r²SCAN gives a gold-for-silver substitution in AgPt (Pmmn) (1 of 16 replaced) an average DOS within approximately ±0.4 eV of the Fermi level of 0.424 states/eV per atom.
r²SCAN-L gives a sodium-for-zirconium substitution in Bi<sub>2</sub>FeZr<sub>3</sub>Hf<sub>3</sub> (P31m) (1 of 9 replaced) an average DOS within approximately ±0.4 eV of the Fermi level of 0.781 states/eV per atom.
HSE gives Co<sub>3</sub>ZrB<sub>2</sub> (R-3m) an average DOS within approximately ±0.4 eV of the Fermi level of 0.292 states/eV per atom.
GGA-PBEsol gives a neutral cobalt-on-copper antisite defect in CuCo<sub>7</sub> (Fm-3m) (32-site supercell) an average DOS within approximately ±0.4 eV of the Fermi level of 1.139 states/eV per atom, a DOS spin polarization near E<sub>F</sub> of -64.16 %, a net spin magnetisation per cell of 46.9 μB and a maximum spin magnetic moment on a single atom of 1.671 μB.
r²SCAN+SOC predicts that neutral interstitial carbon in In<sub>5</sub>RhYb (P4/mmm) (28-site supercell) (remark: doubtful: the average over energy may be far from the value at the Fermi level itself, and can even change the other way) has an average DOS within approximately ±0.4 eV of the Fermi level of 1.220 states/eV per atom.
HISS predicts that the neutral yttrium vacancy in NiYSi (I4<sub>1</sub>md) (30-site supercell) has an average DOS within approximately ±0.4 eV of the Fermi level of 0.480 states/eV per atom.
HSE predicts that a manganese-for-titanium substitution (8-fold site) in Ti<sub>5</sub>Ge<sub>3</sub>O (P6<sub>3</sub>/mcm) (1 of 20 replaced) has an average DOS within approximately ±0.4 eV of the Fermi level of 0.403 states/eV per atom.
GGA-PBEsol gives an aluminum-for-zinc substitution in GaZn<sub>2</sub>Ir<sub>2</sub> (P4/mbm) (1 of 12 replaced) an average DOS within approximately ±0.4 eV of the Fermi level of 0.322 states/eV per atom.
optB88-vdW+U+SOC predicts that HoNi4Au (F-43m) has an average DOS within approximately ±0.4 eV of the Fermi level of 1.153 states/eV per atom, a maximum spin magnetic moment on a single atom of 3.859 μB and a largest absolute orbital contribution to an atom's magnetic moment of 2.666 μB.
GGA-PBEsol gives Mn substituting for Ta in Ta3Co (Pm-3n) (1 in 24) an average DOS within approximately ±0.4 eV of the Fermi level of 0.843 states/eV per atom, a DOS spin polarization near E<sub>F</sub> of 1.36 %, a net spin magnetisation per cell of 1.51 μB and a maximum spin magnetic moment on a single atom of 1.432 μB.
MS-PBEl predicts that a neutral Al-on-In antisite in InAlNSb (P3m1) (36-atom cell) has an average DOS within approximately ±0.4 eV of the Fermi level of 0.224 states/eV per atom.
GGA-PBEsol gives a copper-for-calcium substitution in MoCa<sub>6</sub>O<sub>8</sub> (I4/mmm) (1 of 12 replaced) an average DOS within approximately ±0.4 eV of the Fermi level of 0.271 states/eV per atom, a DOS spin polarization near E<sub>F</sub> of 86.36 %, a net spin magnetisation per cell of 3 μB and a maximum spin magnetic moment on a single atom of 1.061 μB.
HSE gives a phosphorus-for-oxygen substitution in Pt<sub>3</sub>NaO<sub>4</sub> (Pm-3n) (1 of 16 replaced) an average DOS within approximately ±0.4 eV of the Fermi level of 0.168 states/eV per atom.
GGA-PBEsol gives Pd substituting for Ni in HfNi4Au (F-43m) (1 in 16) an average DOS within approximately ±0.4 eV of the Fermi level of 0.734 states/eV per atom.
HSE predicts that InRu<sub>4</sub>Sc<sub>3</sub> (C2/m) has an average DOS within approximately ±0.4 eV of the Fermi level of 0.471 states/eV per atom.
r²SCAN gives the neutral scandium vacancy (site 2 of 2) in Sc<sub>3</sub>S<sub>4</sub> (I4/mmm) (35-site supercell) an average DOS within approximately ±0.4 eV of the Fermi level of 0.176 states/eV per atom.